DFT results

When cobalt chloride in C2/m is calculated with HSEsol, the magnetic moment is 0.00 μB per atom.
When CsCl-type cesium iodide is calculated with r2SCANh, the calculated Eg (direct) is 5.231 eV. Experiment gives it a band gap of 6.1 eV (CsCl type, mostly low-temperature values).